DFT results

* ScTiW4 (space group F-43m): BEEF-vdW Poisson's ratio (Hill) 0.324, longitudinal sound speed in the polycrystalline material 4.875 km s⁻¹, polycrystalline shear wave velocity 2.490 km s⁻¹, Debye characteristic temperature from elastic data 316.8 K